* an O vacancy holding one H in amorphous In-Ga-Mg oxide (In:Ga:Mg = 1:1:1), mean over sites: HSE06 (relaxed in HSE06) (remark: a learned potential made the glass; not checked against measurements; leaves out levels buried in the valence band, so may be too shallow; some of its traps are shallow in r2SCAN, and may ionise in a larger cell) E_d − E_C (filled KS defect level), q = -1 -1.20 eV